Simulation summary

Task: estimate the r2SCAN meta-GGA result for neutral antisite Sb on the In sublattice (Sb$_\text{In}$) (site 6 of 7) in triclinic GaIn$_{7}$AsSb$_{7}$ (space group P1) (cell size N$_{atoms}$ = 32).
Answer: computed gap between filled and empty levels 0.000 eV

Task: estimate the HSE06 hybrid DFT result for a neutral missing Mn atom (V$_\text{Mn}$) in hexagonal MnK$_{6}$O$_{4}$ (space group P6$_{3}$mc) (cell size N$_{atoms}$ = 44).
Answer: computed gap between filled and empty levels 1.336 eV, net spin moment of the cell 13 μB and largest spin moment on one atom 3.868 μB

Task: estimate the DFT (PBEsol) result for CoGa2O4 (space group I41/amd).
Answer: computed gap between filled and empty levels 0.255 eV

Q: What does HSE06@PBE give for a neutral native N interstitial (N$_\text{i}$) in monoclinic ordered Ga$_{0.25}$Al$_{0.75}$N (space group Pm) (cell size N$_{atoms}$ = 32)?
A: The computed gap between filled and empty levels is 1.880 eV, the net spin moment of the cell is 1 μB and the largest spin moment on one atom is 0.215 μB.

Task: estimate the DFT (PBE) result for a substitutional Sn impurity at the Cd site (Sn$_\text{Cd}$) (site 1 of 2) in rhombohedral Zn$_{2}$Cd$_{2}$MgO$_{5}$ (space group R3m) (1 out of 6).
Answer: computed gap between filled and empty levels 0.044 eV

Task: estimate the HSE06@PBE result for neutral antisite N on the Al sublattice (N$_\text{Al}$) in wurtzite aluminum nitride (cell size N$_{atoms}$ = 36).
Answer: computed gap between filled and empty levels 2.069 eV

Q: What does DFT (PBEsol) give for a neutral Ga interstitial in In6GaAs7 (space group P1) (28-atom cell)?
A: The computed gap between filled and empty levels is 0.000 eV.

Task: estimate the PBE+D3(BJ) result for monoclinic Zn$_{2}$Hg$_{3}$SeTe$_{4}$ (space group Cm).
Answer: computed gap between filled and empty levels 0.000 eV

Task: estimate the DFT-LDA result for trigonal ordered Sn$_{0.5}$Ge$_{0.5}$ (space group P3m1) (with +1% equibiaxial strain applied parallel to (0001)).
Answer: computed gap between filled and empty levels 0.000 eV

Q: What does PBE0 give for a neutral missing Mg atom (V$_\text{Mg}$) (site 1 of 2) in rhombohedral ordered Mg$_{0.6}$Zn$_{0.4}$O (space group R$\bar{3}$m) (cell size N$_{atoms}$ = 40)?
A: The computed gap between filled and empty levels is 0.000 eV and the largest spin moment on one atom is 0.248 μB.

Q: What does HSE06 hybrid DFT give for a substitutional In impurity at the Ge site (In$_\text{Ge}$) (site 6 of 8) in trigonal Ge$_{2}$Si (space group P3m1) (12.5% In doping)?
A: The computed gap between filled and empty levels is 0.000 eV.

Task: estimate the DFT (PBE) result for trigonal AlIn$_{2}$As$_{2}$Sb (space group P3m1).
Answer: computed gap between filled and empty levels 0.000 eV

Q: What does DFT (PBEsol) give for neutral antisite Se on the S sublattice (Se$_\text{S}$) (site 1 of 2) in trigonal ZnCd$_{5}$S$_{2}$Se$_{4}$ (space group P3m1) (cell size N$_{atoms}$ = 36) (remark: doubtful)?
A: The computed gap between filled and empty levels is 0.592 eV.

Q: What does DFT (PBEsol) give for Zn substituting for In in CuPt-ordered InGaSb2 (space group R3m) (under -1.5% of biaxial strain in the (0001) plane ({111} on the underlying cubic axes), 25% Zn)?
A: The computed gap between filled and empty levels is 0.000 eV.

Task: estimate the HSE06 hybrid DFT result for a substitutional N impurity at the O site (N$_\text{O}$) (5-fold site) in rhombohedral BST50 (space group R3m) (16.7% N doping).
Answer: computed gap between filled and empty levels 0.382 eV, net spin moment of the cell 1 μB and largest spin moment on one atom 0.566 μB

Task: estimate the PBEsol+D3(BJ) result for hexagonal ordered Sn$_{0.25}$Ge$_{0.75}$ (space group P$\bar{6}$m2).
Answer: computed gap between filled and empty levels 0.000 eV

Q: What does DFT-LDA give for a neutral missing P atom (V$_\text{P}$) in monoclinic GaInAlPSb$_{2}$ (space group P2$_{1}$) (cell size N$_{atoms}$ = 24)?
A: The computed gap between filled and empty levels is 0.000 eV.

Q: What does HSE06 hybrid DFT give for a substitutional Sb impurity at the S site (Sb$_\text{S}$) (site 2 of 3) in trigonal Zn$_{5}$CdS$_{3}$Se$_{3}$ (space group P3m1) (1 out of 9)?
A: The computed gap between filled and empty levels is 0.000 eV.

Q: What does r2SCAN+D3(BJ) give for a substitutional Te impurity at the Br site (Te$_\text{Br}$) (site 4 of 12) in monoclinic Nb$_{2}$LiNaBr$_{12}$ (space group Pc) (1 out of 24)?
A: The computed gap between filled and empty levels is 0.000 eV.

Q: What does DFT-LDA give for a neutral missing Ge atom (V$_\text{Ge}$) in cubic ordered Si$_{0.875}$Ge$_{0.125}$ (space group P$\bar{4}$3m) (cell size N$_{atoms}$ = 32)?
A: The computed gap between filled and empty levels is 0.000 eV.

Task: estimate the AM05 result for neutral antisite Li on the S sublattice (Li$_\text{S}$) in triclinic Li$_{2}$Sb$_{2}$Se$_{3}$S (space group P1) (cell size N$_{atoms}$ = 32).
Answer: computed gap between filled and empty levels 0.000 eV

Q: What does r2SCAN+rVV10 give for a neutral Se-on-S antisite (next to 1 Hf and 2 Sn) in HfSnS2Se2 (space group Pm) (24-atom cell)?
A: The computed gap between filled and empty levels is 0.000 eV.

Q: What does HSEsol give for a neutral native Te interstitial (Te$_\text{i}$) in monoclinic BiSb$_{3}$SeTe$_{5}$ (space group Cm) (cell size N$_{atoms}$ = 30) (remark: doubtful)?
A: The computed gap between filled and empty levels is 0.391 eV.

Q: What does DFT (PBEsol) give for neutral antisite Ga on the In sublattice (Ga$_\text{In}$) (next to 4 Sb) in monoclinic Ga$_{2}$In$_{3}$P$_{3}$Sb$_{2}$ (space group Cm) (cell size N$_{atoms}$ = 30)?
A: The computed gap between filled and empty levels is 0.084 eV.